Calculated properties

| crystal | symmetry | case | theory | remark | result |
|---|---|---|---|---|---|
| Al | Fm-3m | cleavage through a sheet of Zn on Al sites in the (111) plane, 3.63 Zn per nm² or 1 per 4 primitive cells of the plane, neutral cell, cut between atomic planes 2.30 Å apart | r²SCAN | - | traction (at a rigid opening of 0.25 Å) 10.8 GPa; traction (at a rigid opening of 0.45 Å) 13.2 GPa; traction (at a rigid opening of 0.49 Å) 13.2 GPa; traction (at a rigid opening of 0.65 Å) 12.5 GPa; traction (at a rigid opening of 0.9 Å) 10.1 GPa; traction (at a rigid opening of 1.4 Å) 5.72 GPa |
| Co | #194 | cleavage along a (0001) plane decorated with H interstitials, 1 H per 3 primitive in-plane unit cells (planar density 6.37 × 10¹⁴ cm⁻²), electrically neutral cell, fracture plane between layers initially 1.98 Å apart | GGA-PBEsol | - | traction (at a rigid opening of 0.25 Å) 27.3 GPa; traction (at a rigid opening of 0.45 Å) 33.5 GPa; traction (at a rigid opening of 0.52 Å) 33.8 GPa; traction (at a rigid opening of 0.65 Å) 32.8 GPa; traction (at a rigid opening of 0.9 Å) 27.4 GPa; traction (at a rigid opening of 1.4 Å) 15.3 GPa |
| TiSi$_2$ | #70 | decohesion between adjacent (101) planes, C54-type structure, setting with b < a < c, cleavage between layers 1.03 Å apart, Si termination on both faces | r²SCAN | - | traction (at a rigid opening of 0.15 Å) 15.2 GPa; traction (at a rigid opening of 0.3 Å) 24.9 GPa; traction (at a rigid opening of 0.45 Å) 30.1 GPa; traction (at a rigid opening of 0.6 Å) 31.8 GPa; traction (at a rigid opening of 0.8 Å) 30.4 GPa; traction (at a rigid opening of 1.05 Å) 25.2 GPa |
| Al$_3$Ti | #139 | decohesion between adjacent (110) planes, D022 structure, cut between atomic planes 1.35 Å apart, with Al outermost on one side and Ti and Al on the other | r²SCAN | r2SCAN probably overstates the clean faces' magnetism | traction (at a rigid opening of 1.4 Å) 16.3 GPa; traction (at a rigid opening of 1.9 Å) 7.93 GPa; traction (at a rigid opening of 2.6 Å) 2.62 GPa; traction (at a rigid opening of 3.6 Å) 0.76 GPa |
| HfO$_2$ | #14 | decohesion between adjacent (001) planes, monoclinic baddeleyite phase, a < b < c, β = 100°, cleaved between atomic layers 0.21 Å apart, both surfaces O-terminated | r²SCAN | - | traction (at a rigid opening of 0.15 Å) 23.0 GPa; traction (at a rigid opening of 0.3 Å) 34.3 GPa; traction (at a rigid opening of 0.45 Å) 38.1 GPa; traction (at a rigid opening of 0.49 Å) 38.2 GPa; traction (at a rigid opening of 0.6 Å) 37.3 GPa; traction (at a rigid opening of 0.8 Å) 32.7 GPa |
| Cu | #225 | cleavage along a (111) plane decorated with H interstitials, 1 H per 4 primitive in-plane unit cells (planar density 4.52 × 10¹⁴ cm⁻²), electrically neutral cell, fracture plane between layers initially 2.06 Å apart | r²SCAN | - | traction (at a rigid opening of 0.25 Å) 16.7 GPa; traction (at a rigid opening of 0.45 Å) 19.7 GPa; traction (at a rigid opening of 0.65 Å) 18.4 GPa; traction (at a rigid opening of 0.9 Å) 15.0 GPa; traction (at a rigid opening of 1.4 Å) 8.56 GPa; traction (at a rigid opening of 2.2 Å) 3.08 GPa |
| Si | Fd-3m | cleavage through a sheet of Te on Si sites in the (111) plane, 1.95 Te per nm² or 1 per 4 primitive cells of the plane, neutral cell, cut between atomic planes 2.36 Å apart | r²SCAN | - | traction (at a rigid opening of 0.25 Å) 14.1 GPa; traction (at a rigid opening of 0.45 Å) 16.9 GPa; traction (at a rigid opening of 0.65 Å) 16.1 GPa; traction (at a rigid opening of 0.9 Å) 14.1 GPa; traction (at a rigid opening of 1.4 Å) 9.00 GPa; traction (at a rigid opening of 2.2 Å) 2.10 GPa |
| AlN | #186 | (10$\bar{1}$0) cleavage with Sc replacing Al atoms at the fracture plane, wurtzite-type, 1 Sc per 4 planar primitive cells (1.62 at./nm²), electrically neutral cell, fracture through the 1.79 Å gap between atomic planes, Al and N in the outermost layer of each face | r²SCAN | - | traction (at a rigid opening of 0.25 Å) 36.4 GPa; traction (at a rigid opening of 0.45 Å) 42.5 GPa; traction (at a rigid opening of 0.65 Å) 40.3 GPa; traction (at a rigid opening of 0.9 Å) 33.4 GPa; traction (at a rigid opening of 1.4 Å) 18.9 GPa; traction (at a rigid opening of 2.2 Å) 6.18 GPa |
| Ru | #194 | decohesion between adjacent (0001) planes, bulk interplanar distance at the cut d = 2.13 Å | r²SCAN | - | traction (at a rigid opening of 1.05 Å) 30.1 GPa; traction (at a rigid opening of 1.4 Å) 21.3 GPa; traction (at a rigid opening of 1.9 Å) 11.4 GPa; traction (at a rigid opening of 2.6 Å) 4.12 GPa; traction (at a rigid opening of 3.6 Å) 1.00 GPa |
| Mo | #229 | decohesion between adjacent (110) planes, bulk interplanar distance at the cut d = 2.23 Å | r²SCAN | - | traction (at a rigid opening of 0.15 Å) 19.7 GPa; traction (at a rigid opening of 0.3 Å) 31.4 GPa; traction (at a rigid opening of 0.45 Å) 37.3 GPa; traction (at a rigid opening of 0.6 Å) 39.3 GPa; traction (at a rigid opening of 0.8 Å) 37.8 GPa; traction (at a rigid opening of 1.05 Å) 32.5 GPa |
| HfN | #225 | decohesion between adjacent (100) planes, cleaved between atomic layers 2.26 Å apart, each surface terminated by both Hf and N | r²SCAN | - | traction (at a rigid opening of 0.15 Å) 22.8 GPa; traction (at a rigid opening of 0.3 Å) 31.6 GPa; traction (at a rigid opening of 0.45 Å) 33.0 GPa; traction (at a rigid opening of 0.6 Å) 30.7 GPa; traction (at a rigid opening of 0.8 Å) 24.8 GPa; traction (at a rigid opening of 1.05 Å) 14.7 GPa |